Formula	Symmetry	Case	Theory	Remark	Result
BaCuPTe<sub>4</sub>	No. 82	-	SevenNet-l3i5 (machine-learned potential)	without LO-TO splitting	highest optical phonon frequency at Γ 299 1/cm
TaP (tantalum monophosphide)	No. 225	-	TPSS	doubtful: it includes the strain energy of another functional's geometry	E − E(I41md) 540.9 meV per atom
MnNiGa4	P4/mmm	on the lattice of MnNiSi4	WC	-	calculated E<sub>g</sub> 0.00 eV
TaWIr3Co3	Amm2	-	GGA-PBEsol	-	N(E) within ~0.2 eV of E<sub>F</sub> 0.683 states/eV per atom; spin polarisation near the Fermi level 3.55 %; max. atomic spin moment m<sub>s</sub> 0.163 μB
LaSH	No. 187	-	WC	without LO-TO splitting	highest optical phonon frequency at Γ 1132 1/cm
Si<sub>3</sub>As<sub>4</sub>	No. 215	-	GGA-PBEsol	-	mean atomic volume 21.2 Å³/atom
HfV<sub>2</sub>WO<sub>10</sub>	No. 75	under 5 GPa	GGA-PBEsol	-	median photon energy hν for optical transitions 5.442 eV
Ga<sub>2</sub>Al<sub>3</sub>BAs<sub>6</sub>	No. 8	(010) biaxial strain, ε<sub>∥</sub> = +2.4%, ε<sub>⊥</sub> = 0	GGA-PBEsol	-	average electron effective mass 0.11 m0
ordered Mg<sub>0.5</sub>Zn<sub>0.5</sub>Se	No. 8	-	GGA-PBEsol	-	mean atomic volume 24.3 Å³/atom
SrSbO<sub>3</sub>	No. 12	-	HSE	-	bulk modulus K 143 GPa
FeCo<sub>2</sub>Ni	No. 139	-	BLYP	-	net magnetic moment μ 1.68 μB per atom
rambergite (manganese monosulfide)	-	FM configuration	BLYP	-	net magnetic moment μ 2.48 μB per atom
ZnPtSn	No. 216	-	HSE	without LO-TO splitting	highest optical phonon frequency at Γ 161 1/cm
SrSn2Te3	Immm	-	RPA@r2SCAN	doubtful: it includes the strain energy of another functional's geometry	formation energy per atom -0.81 eV atom⁻¹
Cu2RhF6	R-3	-	r2SCAN+D3(BJ)	-	N(E) within ~0.2 eV of E<sub>F</sub> 0.854 states/eV per atom; spin polarisation near the Fermi level -100 %; max. atomic spin moment m<sub>s</sub> 0.416 μB
TiVSn<sub>2</sub>S<sub>8</sub>	No. 164	-2.4% (0001) biaxial strain	PBEsol+SOC	-	max. atomic spin moment m<sub>s</sub> 1.105 μB; maximum absolute m<sub>orb</sub> over all atomic sites 0.011 μB
Zn2SiS4	I-42d	-	vdW-DF-cx	-	calculated E<sub>g</sub> 2.13 eV
Cs<sub>2</sub>CaZn<sub>2</sub>S<sub>4</sub>	No. 12	+2% axial strain in the [010] direction	HSE	-	lattice parameter along the a axis 15.53 Å; b 4.143 Å; lattice constant c 8.058 Å; crystal density 3.815 g cm⁻³; nearest-neighbor distance averaged over all atoms 2.655 Å; shortest Zn–neighbor distance in the first coordination shell 2.284 Å
MgCdS2	P4/mmm	-	HSE	-	mean atomic volume 19.1 Å³/atom
Ta<sub>3</sub>Ti<sub>2</sub>W<sub>3</sub>	No. 71	+0.8% axial strain in the [001] direction	r²SCAN	-	mean atomic volume 16.9 Å³/atom
Cs<sub>2</sub>SiF<sub>6</sub> (caesium hexafluorosilicate)	No. 225	+1% (111) biaxial strain	GGA-PBEsol	-	strain energy E<sub>s</sub> 0.361 meV per atom; mean biaxial stress (tension positive) 0.265 GPa
K<sub>2</sub>Ge<sub>2</sub>F<sub>4</sub>ICl	No. 6	-	HSE	-	calculated min. direct gap 4.248 eV
EuNi2In2	C2/m	-	r²SCAN	-	lowest q = 0 optical phonon frequency ν<sub>opt</sub> (minus sign if imaginary) 78.05 1/cm
Pd<sub>6</sub>NiBi	No. 123	+2% axial strain in the [001] direction	r²SCAN	-	N(E) within ~0.2 eV of E<sub>F</sub> 1.014 states/eV per atom; spin polarisation near the Fermi level -52.71 %; max. atomic spin moment m<sub>s</sub> 1.183 μB